tetragonal Ru2AlGa (space group P4/mmm) / GGA-PBEsol / lowest optical phonon at the zone centre (negative if imaginary): 94.14 cm⁻¹
ZnSbInS4 (space group Imma) / GGA-PBEsol / lowest optical phonon at the zone centre (negative if imaginary): 32.60 cm⁻¹ / mean lattice thermal conductivity at 300 K: 2.799 W/(m K) / mean lattice thermal conductivity at 300 K with a single isotope of each element: 2.807 W/(m K)
orthorhombic YCoIn2 (space group Cmcm) / HSE / volume: 20.4 Å³ per atom
Hf2Zr2O (space group P-3m1) / r²SCAN / lattice constant a: 3.223 Å / lattice constant c: 10.42 Å / density: 9.842 g/cm³ / mean distance to the nearest neighbour: 2.623 Å